Computed values

Si2CGe [#160], neutral antisite silicon on the carbon sublattice (Si_C) (next to 3 Ge and 1 Si), simulation box of 32 atoms by PBE+D3(BJ) -> mean radial displacement of the defect's first coordination shell (positive outward) 0.234 angstrom, displacement d_max of the most displaced host atom 0.434 angstrom
ordered In0.2Ga0.6Al0.2Sb [#8], neutral antimony vacancy (V_Sb) (next to 4 Ga), simulation box of 30 atoms by GGA-PBE -> mean radial displacement of the defect's first coordination shell (positive outward) -0.020 angstrom, displacement d_max of the most displaced host atom 0.917 angstrom
Ti4VCrC4 [#12], neutral titanium vacancy (Vac_Ti) (site 1 of 2), simulation box of 30 atoms by DFT-LDA -> mean radial displacement of the defect's first coordination shell (positive outward) -0.030 angstrom, displacement d_max of the most displaced host atom 0.071 angstrom
HfIr3 [#221], neutral hafnium vacancy (V_Hf), simulation box of 32 atoms by r2SCAN meta-GGA -> mean radial displacement of the defect's first coordination shell (positive outward) -0.079 angstrom, displacement d_max of the most displaced host atom 0.079 angstrom
ordered Hf0.875Zr0.125C [#123], neutral carbon vacancy (V_C) (site 3 of 4), simulation box of 32 atoms by GGA-PBE -> mean radial displacement of the defect's first coordination shell (positive outward) 0.073 angstrom, displacement d_max of the most displaced host atom 0.082 angstrom
zinc-blende InAs [F-43m], neutral As vacancy, 32-atom cell by GGA-PBEsol -> mean radial displacement of the defect's first coordination shell (positive outward) -0.310 angstrom, displacement d_max of the most displaced host atom 0.310 angstrom
WO3 [P4/nmm], neutral O vacancy (next to 2 W), under -0.8% of biaxial strain in the (001) plane, 32-atom cell by DFT-LDA -> mean radial displacement of the defect's first coordination shell (positive outward) 0.121 angstrom, displacement d_max of the most displaced host atom 0.213 angstrom
NbTi3O8 [#65], neutral oxygen vacancy (V_O) (site 2 of 3), simulation box of 24 atoms by r2SCAN meta-GGA -> mean radial displacement of the defect's first coordination shell (positive outward) 0.347 angstrom, displacement d_max of the most displaced host atom 0.404 angstrom
Pt2Sn3 [P63/mmc], neutral Sn vacancy (6-fold site), 30-atom cell by GGA-PBEsol -> mean radial displacement of the defect's first coordination shell (positive outward) 0.152 angstrom, displacement d_max of the most displaced host atom 0.213 angstrom
ordered Mg0.5Zn0.5O [#156], neutral zinc vacancy (V_Zn) (site 2 of 3), simulation box of 36 atoms by GGA-PBE -> mean radial displacement of the defect's first coordination shell (positive outward) 0.265 angstrom, displacement d_max of the most displaced host atom 0.327 angstrom
Al4As3P [P-43m], neutral P vacancy, 32-atom cell by r2SCAN meta-GGA -> mean radial displacement of the defect's first coordination shell (positive outward) -0.140 angstrom, displacement d_max of the most displaced host atom 0.140 angstrom
ordered Hf0.75Ti0.25C [#166], neutral hafnium vacancy (V_Hf) (site 2 of 2), simulation box of 32 atoms by DFT-LDA -> mean radial displacement of the defect's first coordination shell (positive outward) 0.074 angstrom, displacement d_max of the most displaced host atom 0.074 angstrom
ordered W0.25Mo0.75Se2 [#187], neutral molybdenum vacancy (V_Mo) (site 1 of 2), simulation box of 36 atoms by r²SCAN+D3(BJ) -> mean radial displacement of the defect's first coordination shell (positive outward) 0.012 angstrom, displacement d_max of the most displaced host atom 0.030 angstrom
t-tellurium, neutral lattice vacancy (V_Te), simulation box of 27 atoms by PBE+D3(BJ) -> mean radial displacement of the defect's first coordination shell (positive outward) -0.220 angstrom, displacement d_max of the most displaced host atom 0.230 angstrom
Bi2Al4O9 [Pbam], neutral O vacancy (site 2 of 4), 30-atom cell by GGA-PBE -> mean radial displacement of the defect's first coordination shell (positive outward) -0.049 angstrom, displacement d_max of the most displaced host atom 0.178 angstrom
ordered ZnS0.5Se0.5 [#115], neutral antisite selenium on the sulfur sublattice (Se_S), biaxial ε∥ = -0.8% on (001), 32 atoms/cell by GGA-PBEsol -> mean radial displacement of the defect's first coordination shell (positive outward) 0.091 angstrom, displacement d_max of the most displaced host atom 0.091 angstrom
MgGeSSe [R3m], neutral S vacancy, 28-atom cell by GGA-PBE -> mean radial displacement of the defect's first coordination shell (positive outward) -0.064 angstrom, displacement d_max of the most displaced host atom 0.438 angstrom
ordered Ta0.5Nb0.5N [#164], neutral tantalum vacancy (V_Ta), biaxial ε∥ = +1.2% on (0001), 32 atoms/cell by GGA-PBE -> mean radial displacement of the defect's first coordination shell (positive outward) 0.053 angstrom, displacement d_max of the most displaced host atom 0.081 angstrom
InGa2P2As [#8], neutral indium vacancy (V_In), simulation box of 36 atoms by r2SCAN meta-GGA -> mean radial displacement of the defect's first coordination shell (positive outward) -0.171 angstrom, displacement d_max of the most displaced host atom 0.225 angstrom
ZnHgSeTe [R3m], neutral Te-on-Se antisite, 28-atom cell by GGA-PBE -> mean radial displacement of the defect's first coordination shell (positive outward) 0.132 angstrom, displacement d_max of the most displaced host atom 0.136 angstrom
ordered Sb2Se0.5Te2.5 [#1], neutral antisite tellurium on the antimony sublattice (Te_Sb) (site 3 of 4), simulation box of 30 atoms by GGA-PBE -> mean radial displacement of the defect's first coordination shell (positive outward) 0.053 angstrom, displacement d_max of the most displaced host atom 0.391 angstrom
ordered Hf0.75Zr0.25S2 [#12], neutral sulfur vacancy (V_S) (site 4 of 4), simulation box of 24 atoms by PBE+D3(BJ) -> mean radial displacement of the defect's first coordination shell (positive outward) 0.054 angstrom, displacement d_max of the most displaced host atom 0.111 angstrom
Al3Ta3N8 [#6], neutral aluminum vacancy (V_Al) (site 3 of 3), simulation box of 42 atoms by GGA-PBEsol -> mean radial displacement of the defect's first coordination shell (positive outward) 0.248 angstrom, displacement d_max of the most displaced host atom 0.416 angstrom
ordered AlAs0.5Sb0.5 [#1], neutral antimony vacancy (V_Sb) (site 3 of 3), simulation box of 24 atoms by GGA-PBE -> mean radial displacement of the defect's first coordination shell (positive outward) -0.215 angstrom, displacement d_max of the most displaced host atom 0.817 angstrom
ordered In0.5Ga0.5Te [#166], neutral tellurium vacancy (V_Te), simulation box of 28 atoms by r2SCAN meta-GGA -> mean radial displacement of the defect's first coordination shell (positive outward) -0.292 angstrom, displacement d_max of the most displaced host atom 0.770 angstrom
W [Im-3m], neutral W vacancy, 32-atom cell by r2SCAN meta-GGA -> mean radial displacement of the defect's first coordination shell (positive outward) -0.025 angstrom, displacement d_max of the most displaced host atom 0.027 angstrom
MgZn2O3 [#156], neutral oxygen vacancy (V_O) (site 2 of 6), simulation box of 36 atoms by GGA-PBEsol -> mean radial displacement of the defect's first coordination shell (positive outward) -0.227 angstrom, displacement d_max of the most displaced host atom 0.318 angstrom
MgMnTe2 [P3m1], neutral Mg vacancy (site 1 of 3), 36-atom cell by GGA-PBEsol -> mean radial displacement of the defect's first coordination shell (positive outward) -0.252 angstrom, displacement d_max of the most displaced host atom 0.262 angstrom
In3PAs2 [#119], neutral arsenic vacancy (V_As), biaxial ε∥ = -1.5% on (001), 30 atoms/cell by GGA-PBEsol -> mean radial displacement of the defect's first coordination shell (positive outward) -0.388 angstrom, displacement d_max of the most displaced host atom 0.476 angstrom
Ge5Si [#186], neutral germanium vacancy (V_Ge) (site 5 of 5), simulation box of 48 atoms by GGA-PBE -> mean radial displacement of the defect's first coordination shell (positive outward) -0.313 angstrom, displacement d_max of the most displaced host atom 0.347 angstrom
VFe2Al [Fm-3m], neutral V-on-Al antisite, 32-atom cell by GGA-PBEsol -> mean radial displacement of the defect's first coordination shell (positive outward) -0.039 angstrom, displacement d_max of the most displaced host atom 0.039 angstrom
Cd3SeTe2 [#5], neutral antisite tellurium on the cadmium sublattice (Te_Cd) (next to 2 Se and 2 Te), simulation box of 24 atoms by r2SCAN meta-GGA -> mean radial displacement of the defect's first coordination shell (positive outward) 0.264 angstrom, displacement d_max of the most displaced host atom 1.001 angstrom